| compound | symmetry | case | theory | remark | formation energy [eV/atom] |
|---|---|---|---|---|---|
| L12 TiPt3 | Pm-3m | - | DFT (r2SCAN) | - | -0.92 |
| Pt₆Cu₅As | Immm | - | SevenNet-0 (machine-learned potential) | - | -0.21 |
| Au5Ag4In2 | Pbam | - | hybrid DFT (HSE06) | doubtful: it includes the strain energy of another functional's geometry | -0.08 |
| YAgIn | P6̄2m | - | PET-OMat-S (machine-learned potential) | - | -0.45 |
| Ba₂H₃I | P3̄m1 | - | DFT (r2SCAN) | - | -1.10 |
| CsKZnSn | Ama2 | - | hybrid DFT (HSE06) | doubtful: it includes the strain energy of another functional's geometry | -0.18 |
| BaPt₂As₂ | I4/mmm | - | DFT (LDA) | doubtful: it includes the strain energy of another functional's geometry | -0.78 |
| ThNAt | P4/nmm | sheet, 1-layer slab | MS0 | doubtful: it includes the strain energy of another functional's geometry | -1.83 |
| NiAuSn₆ | R3̄ | - | TM | doubtful: it includes the strain energy of another functional's geometry | -0.13 |
| BeCdSn₂As₄ | I4̄2m | - | hybrid DFT (HSE06) | doubtful: it includes the strain energy of another functional's geometry | -0.22 |
| lithium gallium sulfide | I4̄2d | - | SCAN+rVV10 | - | -1.22 |
| Rh₃Co₇ | P6̄m2 | - | optB88-vdW | doubtful: it includes the strain energy of another functional's geometry | 0.07 |
| Al₅InGa₂Te₄Se₄ | Pm | - | r²SCAN+D4 | doubtful: it includes the strain energy of another functional's geometry | -0.56 |
| TaTiSi | P4/mbm | - | BEEF-vdW | - | -0.65 |
| La₃Rh₂In₂Ga | Amm2 | - | DFT (r2SCAN) | - | -0.71 |
| Zn₂OS | I4̄2d | - | SevenNet-0 (machine-learned potential) | - | -1.07 |